Simulation summary

AM05 gives Cs2AgAuCl4F2 (space group Fmmm, orthorhombic) a reciprocal of the direction-averaged inverse hole effective mass of 0.721 mₑ.